Simulation summary

According to r2SCAN+SOC, tetragonal Fe3YBa2O8 (space group No. 123) has a magnetic anisotropy constant of -0.57 MJ/m³ and a magnetic anisotropy energy of -0.22 meV per magnetic atom. At the r²SCAN level, the Ti 2p core level of C14 TiZn2 (space group P63/mmc) (reference: titanium, in space group 194) shows a binding energy shift of 0.00 eV and a screening part of the shift of -0.11 eV. According to r2SCAN+SOC, MnNi4Al3 (space group R-3m) has a magnetic anisotropy constant of -0.23 MJ/m³ and a magnetic anisotropy energy of -0.14 meV per magnetic atom. At the r²SCAN level, tetragonal InZrIr2 (space group No. 139) shows a field gradient Vzz (Ir) of 7.72 ×10²¹ V/m², a field gradient's asymmetry (Ir) of 0.00, a quadrupole coupling size (Ir) of 152 MHz and a highest NQR line (Ir) of 76.2 MHz. At the r2SCAN+SOC level, rhombohedral Ni3Sr (space group No. 166) shows a magnetic anisotropy constant of 0.52 MJ/m³ and a magnetic anisotropy energy of 0.078 meV per magnetic atom. According to r2SCAN shifted to the HSE06 gap, Lu5Re2O12 (space group C2/m) has an onset of direct absorption at 10 per μm of 0.74 eV and a direct absorption at 589 nm of 5.0 per μm. According to r²SCAN, tetragonal Cu2CeLaO2S2 (space group No. 99) has an energy of formation of -2.2 eV per atom. According to r2SCAN+rVV10 with HSE06 band edges, tetragonal ZrO2(101)/rhombohedral Bi2Te2Se(0001) (remark: this method missed its lab check) has a conduction offset (film less substrate) of 2.88 eV. According to r²SCAN, tetragonal Ir3RuHf4 (space group No. 139) has a quadrupole coupling size (Ru) of 8.25 MHz and a highest NQR line (Ru) of 2.48 MHz. At the r2SCAN+rVV10 level, cubic GaN(111)A covered by hexagonal Pr(0001) shows a shortest distance across of 2.35 Å and an interface dipole of -0.32 eV. At the r²SCAN level, tetragonal Rh3RuLa2Si4 (space group No. 115) shows a lowest plasmon of 14.82 eV and a width of hyperbolic range of 0.00 eV. According to r2SCAN+SOC, orthorhombic FeMoWB2 (space group No. 44) has a magnetic anisotropy constant of 2.62 MJ/m³ and a magnetic anisotropy energy of 0.84 meV per magnetic atom. At the r²SCAN level, orthorhombic PtRbSi (space group No. 64) shows a field gradient Vzz (Pt) of -21.2 ×10²¹ V/m² and a field gradient's asymmetry (Pt) of 1. At the r²SCAN level, tetragonal CoMg2Sc (space group No. 99) shows a Curie temperature of 331 K, a mean field temperature of 461 K, a Curie Weiss temperature of 461 K and a magnon bandwidth of 360 meV. According to r2SCAN with HSE06's shift, arsenic-tellurium-selenium glass (14 at.% As, 27 at.% Te and 59 at.% Se) has a calculated Tauc gap of 1.199 eV. At the r2SCAN+rVV10 level, monoclinic C4H7NO4 (space group No. 4) shows a rms displacement along one axis at 0 K (C) of 0.061 Å, a rms displacement along one axis at 0 K (H) of 0.130 Å, a rms displacement along one axis at 0 K (O) of 0.075 Å and a rms displacement along one axis at 0 K (N) of 0.065 Å. At the r2SCAN+SOC level, monoclinic Mn3Ag2S6 (space group No. 12) shows an orbital moments (spins along [1 0 −0.60], Ag) of 0.007 μB. At the HSE06+SOC level, monoclinic Ta2FeS6 (space group No. 8) shows a undoped Seebeck coefficient (900 K) of -220 μV/K. At the r2SCAN+SOC level, hole carriers in rucklidgeite (Bi2PbTe4) (remark: The undoped crystal's own electrons and holes change the coefficient by 10 μV/K or more up to 10¹⁹ per cm³ at 300 K, up to 10²⁰ at 600 K and up to 10²⁰ at 900 K, and the second set's often at heavier doping and lower temperature too. Those values hang on the gap, and on giving electrons and holes the same relaxation time. r2SCAN usually makes a gap too narrow. HSE06 gives these bands a gap of 0.11 eV) shows a highest power factor over relaxation time (900 K) of 83 ×10¹⁰ W/(m K² s). According to r²SCAN, Ba8Sr6Ni (space group R-3) has a quadrupole coupling size (Ni) of 2.41 MHz and a highest NQR line (Ni) of 1.21 MHz. At the r2SCAN+SOC level, V2CrMn (space group P4/mmm) shows a magnetic anisotropy constant of -0.0095 MJ/m³ and a magnetic anisotropy energy of -0.0008 meV per magnetic atom. According to HSE06+SOC, hole carriers in rhombohedral Bi4Te3Se3 (space group No. 160) has a Seebeck coefficient at 600 K (doping 1e+18 per cm³) of 26 μV/K and a Seebeck coefficient at 600 K (doping 1e+19 per cm³) of 161 μV/K. According to r2SCAN+SOC, SrMnFeP2 (space group I-4m2) has a magnetic anisotropy constant of -0.51 MJ/m³ and a magnetic anisotropy energy of -0.15 meV per magnetic atom. According to r2SCAN with HSE06 band edges, a nitrogen-for-oxygen substitution in tetragonal ZrHf3O8 (space group No. 121) (site 8i at 0.25 0.25 0.1, in the growth that favours it most) (remark: further charges may be stable) has a formation energy with Fermi level in mid gap of 1.18 eV.